r2SCAN gives the (001) face of Co4CuSe8 (No. 216) (14.6 Å film) a ⟨dNN⟩ of 2.318 angstrom, a slab thickness d between the centres of the outermost atoms of 12.53 angstrom and a minimum atomic pair distance r_min of 2.210 angstrom.
r2SCAN gives the (100) face of CaMg5Ag2 (No. 71) (7.2 Å film) a ⟨dNN⟩ of 2.862 angstrom, a slab thickness d between the centres of the outermost atoms of 5.963 angstrom and a minimum atomic pair distance r_min of 2.807 angstrom.
r2SCAN gives the (110) face of Ca8RhAg2 (No. 12) (10.0 Å film) a ⟨dNN⟩ of 2.950 angstrom, a slab thickness d between the centres of the outermost atoms of 9.551 angstrom and a minimum atomic pair distance r_min of 2.800 angstrom.
r2SCAN gives the (110) surface of Cs2NaTiCl6 (Fm-3m) (7.3 Å film) a ⟨dNN⟩ of 2.673 angstrom, a slab thickness d between the centres of the outermost atoms of 6.921 angstrom and a minimum atomic pair distance r_min of 2.331 angstrom.